orthorhombic Pt$_{5}$Hf$_{3}$ in Pbam
functional: vdW-DF-cx
remark: doubtful: it includes the strain energy of another functional's geometry
energy of formation: -1.1 eV per atom

trigonal TlAg$_{2}$KSe$_{2}$ in P$\bar{3}$m1
functional: r²SCAN
bulk modulus: 35 GPa

monoclinic Ni$_{4}$Ru$_{3}$Hf$_{2}$ in C2/m
functional: optPBE-vdW
remark: doubtful: it includes the strain energy of another functional's geometry
energy of formation: -0.3 eV per atom

orthorhombic Bi$_{5}$InSr$_{2}$ in Cmmm, +2.25% shear strain between [100] and [010]
functional: HISS
remark: doubtful: it relaxed to a cell whose proportions differ from the given one's by over 8%
theoretical band gap: 0.0 eV

tetragonal Fe$_{2}$USi$_{2}$ in I4/mmm
functional: SevenNet-l3i5 (machine-learned potential)
remark: without LO-TO splitting
top optical phonon: 397 cm⁻¹

BaCaAl2O5 in Cm, on the lattice of SrCaAl2O5
functional: HSE06
onset of strong absorption (10 per μm): 5.393 eV
reflectance at 589 nm: 9.979 %
refractive index at 589 nm: 1.924
extinction coefficient at 589 nm: 0.000
refractive index at 193 nm: 2.115
extinction coefficient at 193 nm: 0.170

tetragonal Nb$_{3}$B$_{2}$ in P4/mbm, -1.2% biaxial strain in the (001) plane
functional: r²SCAN
density of states within about 0.2 eV of the Fermi level: 0.251 states/eV per atom
energy relative to the unstrained cell: 6.491 meV/atom
mean in-plane stress, positive in tension: -6.814 GPa

tetragonal TiSnPb$_{2}$O$_{6}$ in P4/mmm
functional: GGA-PBEsol
volume: 13 Å³ per atom

monoclinic Pt$_{3}$SnS$_{3}$Se$_{5}$ in Pm, +2% biaxial strain in the (001) plane
functional: rev-vdW-DF2
volume: 21 Å³ per atom

monoclinic C$_{20}$H$_{8}$S$_{2}$ in P2$_{1}$/c
functional: rVV10
remark: doubtful
hole mass (harmonic mean over directions): 2.903 m_e

hexagonal GaPtU in P$\bar{6}$2m
functional: GGA-PBEsol
density of states within about 0.2 eV of the Fermi level: 1.690 states/eV per atom
spin polarisation near the Fermi level: 71.85 %
shear modulus (Hill average): 52.28 GPa
Young's modulus (Hill average): 140.4 GPa
elastic constant C11: 195.4 GPa
elastic constant C12: 95.17 GPa

rhombohedral Al$_{4}$Pd$_{2}$Mn in R$\bar{3}$m
functional: PBEsol+DMFT
largest lasting moment of a d shell in the paramagnet: 2.113 μB
largest instantaneous moment of a d shell: 2.663 μB

ordered Ba0.5Ca0.5SnO3 in #155
functional: LC-ωPBE
theoretical smallest direct gap: 8.948 eV

tetragonal CrAs (chromium arsenide) in I4$_{1}$md, on the lattice of VAs
functional: r²SCAN
remark: doubtful: two programs disagree under PBEsol
refractive index at 589 nm: 3.366
extinction coefficient at 589 nm: 2.578

monoclinic Co$_{10}$Mg$_{2}$As$_{3}$P in C2
functional: HSEsol
theoretical band gap: 0.0 eV

orthorhombic HgBr$_{2}$ (mercuric bromide) in Cmc2$_{1}$
functional: SevenNet-l3i5+D3(BJ) (machine-learned potential)
lowest optical phonon at the zone centre (negative if imaginary): 13.44 cm⁻¹

Ge2N2O in Imm2, +2% biaxial strain in the (100) plane, other dimensions held
functional: GGA-PBEsol
mean distance to the nearest neighbour: 1.798 Å
shortest distance from O to its first shell of neighbours: 1.773 Å
longest distance from O to its first shell of neighbours: 1.773 Å

rhombohedral GaBiAs$_{2}$ in R3m, on the lattice of BiSbAs2
functional: r²SCAN+rVV10
density of states within about 0.2 eV of the Fermi level: 0.123 states/eV per atom

tetragonal InPt$_{2}$La$_{2}$ in P4/mbm
functional: SevenNet-0 (machine-learned potential)
volume: 25 Å³ per atom

trigonal MnFe$_{2}$ in P$\bar{3}$m1
functional: TM
net moment: 1.7 μB per atom

orthorhombic InNb$_{3}$C in Cmcm
functional: r²SCAN
energy of formation: -0.4 eV per atom

Ga5NPAs3 in P1, P1 order with 45% unlike pairs
functional: r²SCAN
hole mass (harmonic mean over directions): 0.105 m_e
energy relative to the Cm order with 42% unlike pairs: 2.042 meV/atom

trigonal Al$_{2}$In$_{3}$BSb$_{6}$ in P3m1
functional: MACE-MPA-0 (machine-learned potential)
volume: 31 Å³ per atom

cubic LaSb (lanthanum antimonide) in Pm$\bar{3}$m, on the lattice of LaAs
functional: r²SCAN
density of states within about 0.2 eV of the Fermi level: 0.631 states/eV per atom
mean Fermi velocity: 3.993 10⁵ m/s

Cd2OSe in I-42d, at 8 GPa
functional: revM06
theoretical smallest direct gap: 2.483 eV

Ca3Cu2Cd2P4 in P-3m1
functional: PET-OMAD-S (machine-learned potential)
remark: without LO-TO splitting
top optical phonon: 284 cm⁻¹

trigonal Pd$_{2}$ZrO$_{6}$ in P$\bar{3}$1m
functional: vdW-DF
remark: doubtful
mean electron mass: 0.77 electron masses

YSi2 in P6/mmm, -1% uniaxial strain along [0001]
functional: LDA
density of states within about 0.2 eV of the Fermi level: 0.575 states/eV per atom
mean Fermi velocity: 7.073 10⁵ m/s

SrCu3 in R-3m
functional: PET-OMat-S (machine-learned potential)
shear modulus (Hill average): 22.70 GPa
Young's modulus (Hill average): 59.65 GPa
elastic constant C11: 123.4 GPa
elastic constant C12: 58.10 GPa
elastic constant C13: 16.04 GPa
elastic constant C33: 79.99 GPa

orthorhombic GaCd$_{2}$CuSe$_{4}$ in Pmn2$_{1}$
functional: r²SCAN
onset of strong absorption (10 per μm): 2.211 eV
reflectance at 589 nm: 26.38 %
refractive index at 589 nm: 3.067
refractive index at 193 nm: 2.117
extinction coefficient at 193 nm: 1.775

trigonal Sn$_{6}$SSe$_{4}$Te in P3m1
functional: LDA
remark: doubtful: it includes the strain energy of another functional's geometry
energy of formation: -0.4 eV per atom

HfVO4 in I41md, +1.5% uniaxial strain along [100]
functional: MACE-MPA-0 (machine-learned potential)
volume: 12 Å³ per atom